DFT results

Lu$_{5}$Ta$_{2}$N$_{5}$ in I4/mmm, tetragonal by r2SCAN → magnetic moment 0.00 μB per atom
AlMo$_{3}$Si$_{2}$(NH)$_{2}$(OH)N$_{6}$ in Cm, monoclinic by r²SCAN+D4 → magnetic moment 0.00 μB per atom
Mg12Pt8Zn5 in R3m by r2SCAN → magnetic moment 0.00 μB per atom
BaCu$_{2}$ZrS$_{4}$ in P222$_{1}$, orthorhombic by r²SCAN+rVV10 → magnetic moment 0.00 μB per atom
B8 magnesium telluride by HSE06 → magnetic moment 0.00 μB per atom
Ni$_{2}$Cu$_{3}$Al$_{3}$ in Pn$\bar{3}$m, cubic by r2SCAN → magnetic moment 0.00 μB per atom
CsPb26Se26F in R3m by HSEsol → magnetic moment 0.00 μB per atom
promethium hexaboride (PmB$_{6}$) in Pm$\bar{3}$m, cubic by r2SCAN (remark: 4f moments left out) → magnetic moment 0.00 μB per atom
NaMn4Ge2 in P4/nmm by r2SCAN → magnetic moment 0.00 μB per atom
Ba$_{3}$Sr$_{3}$CuSb$_{2}$ in P$\bar{6}$2m, hexagonal by revTPSS → magnetic moment 0.00 μB per atom
zinkosite (zinc sulfate) by r2SCAN → magnetic moment 0.00 μB per atom
barium aluminate (BaAl$_{2}$O$_{4}$) in P$\bar{3}$1m, trigonal by r2SCAN → magnetic moment 0.00 μB per atom
ordered InSb$_{0.5}$As$_{0.5}$ in P$\bar{4}$m2, tetragonal by r²SCAN+rVV10 → magnetic moment 0.00 μB per atom
Pd5Au4Al in Cmmm by PBEsol → magnetic moment 0.00 μB per atom
Na3Fe3Te2O12 in Ia-3d by r²SCAN+rVV10 (remark: the magnetic order is undecided) → magnetic moment 0.00 μB per atom
ordered Sn$_{0.1}$Si$_{0.9}$ in Imm2, orthorhombic by r2SCAN → magnetic moment 0.00 μB per atom
Ti$_{3}$Ir$_{2}$O$_{10}$ in Pmma, orthorhombic by r2SCAN → magnetic moment 0.00 μB per atom
AuHf$_{8}$C$_{4}$PBr$_{7}$ in Cm, monoclinic by r2SCAN → magnetic moment 0.00 μB per atom
CsAg7Bi8F32 in Imm2 by r²SCAN0 → magnetic moment 0.00 μB per atom
Mo$_{3}$O$_{8}$ in C2/m, monoclinic by r²SCAN+U → magnetic moment 0.00 μB per atom
Mn$_{2}$Pt$_{5}$Cu in Cmmm, orthorhombic by r2SCAN → magnetic moment 1.11 μB per atom
ordered GeTe$_{0.2}$S$_{1.8}$ in P$\bar{4}$, tetragonal by r2SCAN → magnetic moment 0.00 μB per atom
Sm$_{2}$GeSb in Cmcm, orthorhombic by r2SCAN (remark: 4f moments left out) → magnetic moment 0.00 μB per atom
Li$_{11}$Nb$_{3}$WO$_{15}$(O$_{2}$) in Cm, monoclinic by HSE06 → magnetic moment 0.00 μB per atom
CuAu-ordered copper indium telluride in P$\bar{4}$m2, tetragonal by r²SCAN+rVV10 → magnetic moment 0.00 μB per atom